Calculated properties

According to HSE06, a neutral missing Ta atom (14-fold site) in tetragonal Ta-W compound Ta3W4 [I4/mmm, No. 139] (35-atom supercell) has a density of states within about 0.4 eV of the Fermi level of 0.531 states/eV per atom.
At the AM05 level, substitutional Zn on the Co site in tetragonal cobalt silicide CoSi4 [I4/mmm, No. 139] (1/5 substitution) shows a density of states within about 0.4 eV of the Fermi level of 0.356 states/eV per atom.
At the PBEsol level, a neutral Cu vacancy (6-fold site) in Cu5Sn [F-43m] (24-atom cell) shows a density of states within about 0.4 eV of the Fermi level of 0.400 states/eV per atom.
At the OFR2 level, substitutional N on the S site in 1T-NbS2 (1/18 substitution) shows a density of states within about 0.4 eV of the Fermi level of 0.453 states/eV per atom.
At the r2SCAN level, triclinic Mo-Ni-Al compound Mo2NiAl9 [P1, No. 1] shows a density of states within about 0.4 eV of the Fermi level of 0.439 states/eV per atom.
At the HSE06 level, tetragonal Ni-Pd-Tl compound NiPdTl12 [I4/mmm, No. 139] shows a density of states within about 0.4 eV of the Fermi level of 0.429 states/eV per atom and a highest zone-centre vibration of the computed cell of 114.2 cm⁻¹.
At the SOGGA level, substitutional Ge on the As site (site 1 of 2) in orthorhombic In4NAs3 [Amm2, No. 38] (1/12 substitution) shows a density of states within about 0.4 eV of the Fermi level of 0.230 states/eV per atom.
According to LDA, Sn substituting for Al (8-fold site) in Pd5Al3 [Pbam] (1 in 12) has a density of states within about 0.4 eV of the Fermi level of 0.351 states/eV per atom.